Computed values

According to harmonic transition-state theory on r2SCAN+rVV10//rev-vdW-DF2, the reaction CH3NC(CH2)NCH3* → CH3NC(CH2)NCH2* + H* on Al/Cu-terminated θ-CuAl2(101) (remark: the same calculation in rev-vdW-DF2 missed its lab check on barriers) has a log10 of the forward rate constant in s⁻¹ (200 °C) of 3.9, a log10 of the forward rate constant in s⁻¹ (300 °C) of 5.5, a log10 of the forward rate constant in s⁻¹ (400 °C) of 6.7 and a log10 of the backward rate constant in s⁻¹ (300 °C, per site at unit coverages) of 3.6.
At the harmonic transition-state theory on RPBE//rev-vdW-DF2 level, the reaction HI* → H* + I* on Ru(0001) precovered with 2.9 tmm per nm² (1.02 nm² cell, tmm: trimethylenemethane) shows a log10 of the forward rate constant in s⁻¹ (200 °C) of -0.5, a log10 of the forward rate constant in s⁻¹ (300 °C) of 1.6, a log10 of the forward rate constant in s⁻¹ (400 °C) of 3.0 and a log10 of the backward rate constant in s⁻¹ (300 °C, per site at unit coverages) of -7.1.
According to harmonic transition-state theory on r2SCAN+rVV10//rev-vdW-DF2, the reaction Rh(EtCp)(cod)* → Rh(cyclo[CH2CH2CHCHCH2CHCHCH])(EtCp)* + H* on Rh(111) precovered with 5.7 NH per nm² (1.57 nm² cell, cod: 1,5-cyclooctadiene) (remark: the same calculation in rev-vdW-DF2 missed its lab check on clean surfaces' barriers; the slab's lower magnetic state isn't used; may be too fast, as any rise to the separated fragments isn't counted) has a log10 of the forward rate constant in s⁻¹ (200 °C) of 4.9, a log10 of the forward rate constant in s⁻¹ (300 °C) of 6.3 and a log10 of the forward rate constant in s⁻¹ (400 °C) of 7.3.
At the harmonic transition-state theory on r2SCAN+rVV10//rev-vdW-DF2 level, the reaction Ir(EtCp)(cod)* + H* → Ir(cod)* + EtCpH* on Ir(100) (EtCpH: 1-ethylcyclopentadiene, cod: 1,5-cyclooctadiene) (remark: the same calculation in rev-vdW-DF2 missed its lab check on barriers; the path may rise further; only an estimate, as no saddle converged) shows a log10 of the forward rate constant in s⁻¹ (200 °C, per site at unit coverages) of 8.6, a log10 of the forward rate constant in s⁻¹ (300 °C, per site at unit coverages) of 9.3, a log10 of the forward rate constant in s⁻¹ (400 °C, per site at unit coverages) of 9.8 and a log10 of the backward rate constant in s⁻¹ (300 °C, per site at unit coverages) of -19.2.
At the harmonic transition-state theory on rev-vdW-DF2 level, the reaction Mo((CH3)3CN)2(N(CH3)2)2* → Mo((CH3)3CN)2(CH3NCH2)(N(CH3)2)* + H* on Mo(321) precovered with 1.8 (CH3)3CN per nm² (1.67 nm² cell) (remark: this method missed its lab check on clean surfaces' barriers; it may split as it lands; may be too fast, as any rise to the separated fragments isn't counted) shows a log10 of the forward rate constant in s⁻¹ (200 °C) of 8.2, a log10 of the forward rate constant in s⁻¹ (300 °C) of 8.9 and a log10 of the forward rate constant in s⁻¹ (400 °C) of 9.4.